First-principles data

crystal & space group & functional & reciprocal of the direction-averaged inverse hole effective mass [m_e] \\
\hline
Pb2ZrSnO6 & I4mm & TPSS & 0.653 \\